First-principles data

[N12] CaPtAl, thin film exposing the (10-10) face, ~12 Å thick, indexed on the ordered crystal's axes, outermost Ca replaced by Mg (remark: doubtful): mean density of states in a window of roughly ±0.2 eV centred on EF = 0.452 states/eV per atom
[r2SCAN+SOC] (100) tetragonal Y5PtS4 surface [No. 139], 5.9 Å slab: mean density of states in a window of roughly ±0.2 eV centred on EF = 0.589 states/eV per atom
[PBEsol] cubic Mg2NiAg [No. 225]: mean density of states in a window of roughly ±0.2 eV centred on EF = 0.430 states/eV per atom, average vF = 7.961 10⁵ m/s, GH = 31.92 GPa, Young's modulus (Voigt–Reuss–Hill average) = 84.97 GPa, elastic tensor component C11 = 99.60 GPa, elastic tensor component C12 = 76.03 GPa
[r2SCAN] (001) tetragonal Fe8Sn surface [No. 139], 3.6 Å slab: mean density of states in a window of roughly ±0.2 eV centred on EF = 1.134 states/eV per atom, spin polarisation of the electronic states near the Fermi level = -60.18 %, largest atomic spin magnetic moment = 3.057 μB
[r2SCAN] (100) tetragonal LaRuCoB2 surface [No. 119], 7.5 Å slab: mean density of states in a window of roughly ±0.2 eV centred on EF = 0.486 states/eV per atom
[PBEsol] V9Mo [C2/m], (100) surface, 12.2 Å film: mean density of states in a window of roughly ±0.2 eV centred on EF = 1.719 states/eV per atom
[GAM] (10-10) hexagonal SrPd2In surface [No. 194], 7.9 Å slab (remark: doubtful): mean density of states in a window of roughly ±0.2 eV centred on EF = 0.524 states/eV per atom
[HSE06] (110) tetragonal MoRu2Si surface [No. 123], 4.0 Å slab: mean density of states in a window of roughly ±0.2 eV centred on EF = 0.841 states/eV per atom
[HSE06] cubic TaW2Mo [No. 225]: mean density of states in a window of roughly ±0.2 eV centred on EF = 0.334 states/eV per atom, average vF = 9.279 10⁵ m/s
[HSE06] (11-20) epsilon-Ni3N surface, 9.1 Å slab: mean density of states in a window of roughly ±0.2 eV centred on EF = 0.362 states/eV per atom
[r2SCAN] La6RuSn2 [P-62m], (10-10) surface, 7.3 Å film: mean density of states in a window of roughly ±0.2 eV centred on EF = 1.184 states/eV per atom
[r2SCAN+rVV10] (110) tetragonal Ru2PtNiAl4 surface [No. 123], 8.5 Å slab: mean density of states in a window of roughly ±0.2 eV centred on EF = 0.414 states/eV per atom
[HSE06] (100) tetragonal Si2C surface [No. 119], 8.1 Å slab: mean density of states in a window of roughly ±0.2 eV centred on EF = 0.129 states/eV per atom
[PBEsol] MgY2Sc, thin film exposing the (110) face, ~7 Å thick, outermost Mg replaced by Ag: mean density of states in a window of roughly ±0.2 eV centred on EF = 1.666 states/eV per atom
[r2SCAN] Pd3AuSn, thin film exposing the (001) face, ~9 Å thick, indexed on the ordered crystal's axes, outermost Sn replaced by Sb: mean density of states in a window of roughly ±0.2 eV centred on EF = 0.471 states/eV per atom
[HSE06] (110) tetragonal Sc3AgIn2 surface [No. 123], 9.5 Å slab (remark: doubtful): mean density of states in a window of roughly ±0.2 eV centred on EF = 0.666 states/eV per atom
[TM] rhombohedral Sn2Se3 [No. 167]: mean density of states in a window of roughly ±0.2 eV centred on EF = 0.545 states/eV per atom
[HSE06] (110) orthorhombic TaNbCo surface [No. 69], 4.3 Å slab: mean density of states in a window of roughly ±0.2 eV centred on EF = 0.787 states/eV per atom
[r2SCAN+D3(BJ)-ATM] (10-10) NiAs-type NbS surface, 8.5 Å slab: mean density of states in a window of roughly ±0.2 eV centred on EF = 0.551 states/eV per atom
[r2SCAN] (001) tetragonal Ni8Te surface [No. 139], 5.4 Å slab: mean density of states in a window of roughly ±0.2 eV centred on EF = 1.123 states/eV per atom, spin polarisation of the electronic states near the Fermi level = -66.06 %, largest atomic spin magnetic moment = 0.752 μB
[r2SCAN+D3(BJ)] Mg8Bi [I4/mmm], (001) surface, 8.9 Å film (remark: doubtful): mean density of states in a window of roughly ±0.2 eV centred on EF = 0.492 states/eV per atom
[PBEsol] ScNiAl2, thin film exposing the (001) face, approximately 13 Å thick (remark: doubtful: the average over energy may be far from the value at the Fermi level itself, and can even change the other way): mean density of states in a window of roughly ±0.2 eV centred on EF = 0.572 states/eV per atom
[HSE12s] (10-11) rhombohedral VMo6 surface [No. 166], 3.7 Å slab: mean density of states in a window of roughly ±0.2 eV centred on EF = 0.749 states/eV per atom
[HSE06] HfPd2Sn, thin film exposing the (110) face, approximately 9 Å thick: mean density of states in a window of roughly ±0.2 eV centred on EF = 0.409 states/eV per atom
[HSE06] RhIr2Te6 [C2/m]: mean density of states in a window of roughly ±0.2 eV centred on EF = 0.184 states/eV per atom
[r2SCAN] MgLaRhSi2 [I-4m2], (100) surface, 6.2 Å film: mean density of states in a window of roughly ±0.2 eV centred on EF = 0.572 states/eV per atom
[PBEsol] (100) monoclinic CoAg3Cu2 surface [No. 12], 16.4 Å slab: mean density of states in a window of roughly ±0.2 eV centred on EF = 0.810 states/eV per atom, spin polarisation of the electronic states near the Fermi level = -61.51 %, largest atomic spin magnetic moment = 1.579 μB
[MS0] Zr2Zn2GaAl, thin film exposing the (11-20) face, ~8 Å thick, outermost Al replaced by Sn: mean density of states in a window of roughly ±0.2 eV centred on EF = 0.506 states/eV per atom
[r2SCAN] monoclinic Ir2MnTe6 [No. 12]: mean density of states in a window of roughly ±0.2 eV centred on EF = 0.372 states/eV per atom, spin polarisation of the electronic states near the Fermi level = 9.48 %, largest atomic spin magnetic moment = 3.795 μB
[HISS] Y5P4S [I4/m]: mean density of states in a window of roughly ±0.2 eV centred on EF = 0.153 states/eV per atom
[vdW-DF-cx] (101) tetragonal FeCo3Ga2 surface [No. 123], 10.8 Å slab: mean density of states in a window of roughly ±0.2 eV centred on EF = 0.744 states/eV per atom, spin polarisation of the electronic states near the Fermi level = -21.78 %, largest atomic spin magnetic moment = 2.894 μB
[LDA] (10-10) hexagonal Sc3Cu3SiGe2 surface [No. 189], 11.1 Å slab: mean density of states in a window of roughly ±0.2 eV centred on EF = 0.328 states/eV per atom